At the TASK level, V_O with 2 added H near the m-HfO2(001)/a-SiO2 interface (a-SiO2 side of interface 1, d = 6.2 Å) (remark: one site in one model; shallow levels aren't counted; the passivant doesn't stay bonded at the defect; includes a wider rearrangement of the stack) shows a lowest-energy charge state with the Fermi level at the valence-band maximum of monoclinic HfO2 of 4 e and a stable charge state at EF = E_CBM of monoclinic HfO2 of 0.00 e.